[r2SCAN+rVV10] diamond(001)-2×1, clean, neutral Si atom on C's site, cell cross-section 1.01 nm² parallel to the surface (remark: this method missed its lab check): segregation energy to the 2nd atomic layer from the 9th (negative = energetically favored) = -2.49 eV, E_seg, 9th → 4th layer, between dimer rows (negative if favorable) = -1.43 eV, segregation energy to the 6th atomic layer from the 9th (negative = energetically favored) = -0.06 eV
[RPBE//r2SCAN+rVV10] adsorbate-free Si(001)-(2×1) strained biaxially by +3.0% in the surface plane, neutral In atom on Si's site, cell cross-section 2.51 nm² parallel to the surface (remark: r2SCAN+rVV10 missed its lab check; a bare dimer is flat rather than buckled in some state; a structure isn't fully relaxed; includes a rearrangement of the surface; on this stretched face a flat dimer may be lower; the reference has a trapped carrier, so it depends on that one's depth): segregation energy to the 2nd atomic layer from the 9th (negative = energetically favored) = -0.90 eV, ΔE_seg (L9 → L4, sub-dimer-row site), <0 favourable = -1.65 eV
[HSE06-D3(BJ)//r2SCAN+rVV10] adsorbate-free As-terminated Si(001) surface with 2×1 periodicity, neutral Bi atom on Si's site, cell cross-section 2.36 nm² parallel to the surface (remark: r2SCAN+rVV10 missed its lab check; its electronic state is in doubt): segregation energy to the 2nd atomic layer from the 9th (negative = energetically favored) = -0.71 eV, segregation energy from layer 9 to layer 3 (between dimer rows), negative if favorable = -0.29 eV, E_seg, 9th → 4th layer, between dimer rows (negative if favorable) = -0.22 eV, ΔE_seg (L9 → L4, sub-dimer-row site), <0 favourable = 0.28 eV, segregation energy to the 6th atomic layer from the 9th (negative = energetically favored) = -0.02 eV
[r2SCAN+rVV10] clean Ge(001)-2×1, neutral Ga atom on Ge's site, 1.28 nm² cell (remark: this method missed its lab check): segregation energy to the 2nd atomic layer from the 9th (negative = energetically favored) = 0.05 eV
[r2SCAN+rVV10] adsorbate-free Si(001)-(2×1) strained biaxially by +3.0% in the surface plane, neutral S atom on Si's site, cell cross-section 2.51 nm² parallel to the surface (remark: this method missed its lab check; a bare dimer is flat rather than buckled in some state; includes a rearrangement of the surface; on this stretched face a flat dimer may be lower; the dopant has lost some of that site's bonds; the reference's carrier lies at the surface, so it depends on that one's depth): segregation energy to the 2nd atomic layer from the 9th (negative = energetically favored) = -1.50 eV, segregation energy from layer 9 to layer 3 (between dimer rows), negative if favorable = -0.24 eV, ΔE_seg (L9 → L4, sub-dimer-row site), <0 favourable = -2.16 eV